Computed values

Q: What does DD-PBE0 on HSE06 geometries give for manganese on a lattice site in silicon (Si) (charge -2, spin 5/2, about Td symmetry, nucleus: Si with 4 Si at 2.34 to 2.36 Å, 5.96 Å from the atom with the most spin, mean of 12 alike)?
A: The net spin on the atom (in its Voronoi cell) is 0.013 electrons.